GGA-PBEsol gives Ta₂PtGe₂ (C2/m) a transverse speed of sound in a polycrystal of 1.709 km/s and an elastic Debye temperature of 227.1 K. SevenNet-0 (machine-learned potential) predicts that Mg6Se4TeS (Cm) has a transverse speed of sound in a polycrystal of 2.338 km/s and an elastic Debye temperature of 258.9 K. PET-OMat-S (machine-learned potential) predicts that ordered Al₂Te₁.₅S₁.₅ (Cm) has a transverse speed of sound in a polycrystal of 2.305 km/s and an elastic Debye temperature of 248.3 K. PET-OMat-S (machine-learned potential) predicts that Ga₂Al₂TeSe₅ (P1) has a transverse speed of sound in a polycrystal of 2.101 km/s and an elastic Debye temperature of 230.3 K. MACE-MPA-0 (machine-learned potential) predicts that Ag₆Cu₃Al₂In (C2/m) has a transverse speed of sound in a polycrystal of 1.756 km/s and an elastic Debye temperature of 232.8 K. r²SCAN predicts that HfZrCoSi₂ (I4̄m2) has a transverse speed of sound in a polycrystal of 2.425 km/s and an elastic Debye temperature of 318.1 K. PET-OMAD-S (machine-learned potential) gives BaSr₃SeTe₃ (Amm2) a transverse speed of sound in a polycrystal of 2.044 km/s and an elastic Debye temperature of 205.0 K. SevenNet-0 (machine-learned potential) predicts that Co₂Ni₂CuRu₂ (Pm) has a transverse speed of sound in a polycrystal of 2.234 km/s and an elastic Debye temperature of 329.4 K. PET-MAD-S 1.6 (machine-learned potential) predicts that MgHg₄STeSe₃ (Pm) has a transverse speed of sound in a polycrystal of 1.402 km/s and an elastic Debye temperature of 152.2 K. GGA-PBEsol gives Al₄ZrSiO₁₀ (Amm2) a transverse speed of sound in a polycrystal of 4.802 km/s and an elastic Debye temperature of 735.9 K. GGA-PBEsol predicts that IrCo₈ (I4/mmm) has a transverse speed of sound in a polycrystal of 3.285 km/s and an elastic Debye temperature of 491.7 K. PET-OMat-S (machine-learned potential) predicts that Rb₇KH₂Cl₂Br₄ (Cm) has a transverse speed of sound in a polycrystal of 1.465 km/s and an elastic Debye temperature of 144.8 K.